crystal & space group & case & theory & result \\
\hline
monoclinic tungsten diphosphide (20-1) surface & C2/m & - & RPBE & ΔE_H (RPBE) -0.11 eV \\
MnAu3Sn4 & P-3m1 & (10-13) surface & RPBE & ΔE_H (RPBE) 0.18 eV; CO adsorption energy using the revised PBE functional of Hammer, Hansen and Nørskov -0.68 eV; RPBE-calculated ΔE_ads(H) − ΔE_ads(CO) 0.85 eV \\
Pd2WTe6 & P-31m & (0001) surface, slab: large & RPBE & ΔE_H (RPBE) 0.22 eV; OOH adsorption energy using the revised PBE functional of Hammer, Hansen and Nørskov 4.31 eV; RPBE-calculated ΔE_ads(H) − ΔE_ads(OOH) -4.09 eV \\
Hf2SiAs3 & P-4m2 & (001) surface, slab: large & RPBE & ΔE_H (RPBE) -0.30 eV; ΔE_S (RPBE) -0.23 eV; hydrogen adsorption energy minus sulfur adsorption energy calculated with the RPBE functional -0.07 eV \\
orthorhombic YbPtInGa (112) surface & Pnma & - & RPBE & ΔE_H (RPBE) -0.31 eV \\
tetragonal LiCr4N5 (001) surface & I4/m & slab: large & RPBE & ΔE_H (RPBE) -0.28 eV; ΔE_Cl (RPBE) -0.68 eV; hydrogen adsorption energy minus chlorine adsorption energy calculated with the RPBE functional 0.40 eV \\
tetragonal Nb5S4 (110) surface & I4/m & - & RPBE & ΔE_H (RPBE) 0.06 eV \\
MnCr3O6 & P21 & (001) surface & RPBE & ΔE_H (RPBE) 0.21 eV \\
Cu3S4 & Fd-3m & (100) surface, slab: large & RPBE & ΔE_H (RPBE) 0.01 eV \\
orthorhombic ScHf2ZrC2N2 (100) surface & Pmma & slab: large & RPBE & ΔE_H (RPBE) -0.29 eV \\
NbNiSi & Pnma & (210) surface, slab: large & RPBE & ΔE_H (RPBE) -0.63 eV \\
RuH & Fm-3m & (111) surface & RPBE & ΔE_H (RPBE) -0.46 eV \\
trigonal LiMgMo2N4 (0001) surface & P-3m1 & slab: large & RPBE & ΔE_H (RPBE) -1.29 eV \\
monoclinic Y11HfGe6Se6 & C2 & - & RPBE & ΔE_H (RPBE) 0.17 eV \\
tetragonal ordered ZrGeSb0.75As0.25 (001) surface & P4mm & - & RPBE & ΔE_H (RPBE) -0.07 eV \\
cubic Ag27In4P (111) surface & Pm-3m & slab: large & RPBE & ΔE_H (RPBE) -0.26 eV; ΔE_Cl (RPBE) -0.74 eV; hydrogen adsorption energy minus chlorine adsorption energy calculated with the RPBE functional 0.49 eV \\
tetragonal Ba3MnO5 (101) surface & I4/mcm & - & RPBE & ΔE_H (RPBE) -0.89 eV \\
tetragonal manganese mononitride (001) surface & P4/mmm & - & RPBE & ΔE_H (RPBE) -0.50 eV; OH adsorption energy using the revised PBE functional of Hammer, Hansen and Nørskov -0.94 eV; RPBE-calculated ΔE_ads(H) − ΔE_ads(OH) 0.44 eV \\
orthorhombic RhCu12Ga3 & Pmm2 & - & RPBE & ΔE_H (RPBE) -0.28 eV; CH3 adsorption energy using the revised PBE functional of Hammer, Hansen and Nørskov 1.06 eV; RPBE-calculated ΔE_ads(H) − ΔE_ads(CH3) -1.34 eV \\
trigonal Cu13BeO (0001) surface & P-3m1 & slab: large & RPBE & ΔE_H (RPBE) -0.06 eV \\
hexagonal Pd6Ge2Bi & P-62m & - & RPBE & ΔE_H (RPBE) -0.18 eV; CO adsorption energy using the revised PBE functional of Hammer, Hansen and Nørskov -1.14 eV; RPBE-calculated ΔE_ads(H) − ΔE_ads(CO) 0.96 eV \\
NbAl2 & Cmmm & (311) surface, slab: large & RPBE & ΔE_H (RPBE) -0.55 eV \\
tetragonal Ti4AuAl11 (111) surface & I4/mmm & - & RPBE & ΔE_H (RPBE) -0.28 eV \\
monoclinic ScTi2N3 & C2/m & - & RPBE & ΔE_H (RPBE) 0.36 eV \\